Calculated properties

When electrons in the conduction band of ordered Mg0.5Cd0.5Te in P-4m2 is calculated with HSE06 with spin–orbit coupling, the thermopower at 900 K for a doping level of 1e+18 cm⁻³ is -403 uV/K, the thermopower at 900 K for a doping level of 1e+19 cm⁻³ is -215 uV/K and the thermopower at 900 K for a doping level of 1e+20 cm⁻³ is -91 uV/K. We ran r2SCAN on SrTiGe2O7 in C2 and found that its largest longitudinal component of the piezoelectric stress tensor in any direction is 1.09 C/m2, its maximum longitudinal piezoelectric coefficient d33* is 5.6 pC/N, its largest shear piezoelectric modulus d is 10.8 pC/N, its absolute hydrostatic piezoelectric constant dh is 6.0 pC/N, its maximum longitudinal g coefficient is 40.6 mV m/N and its maximum piezoelectric coupling k² for the thickness mode is 4.5 %. When Ir3S8 in R-3 is calculated with r2SCAN (remark: without LO-TO splitting), the highest-frequency Γ mode without LO–TO splitting is 435 1/cm. When Co(BF4)2 in C2/c is calculated with r²SCAN+U+rVV10, the energy above hull (E_hull) is 11 meV atom⁻¹ and the mass density is 3.09 g/cm3.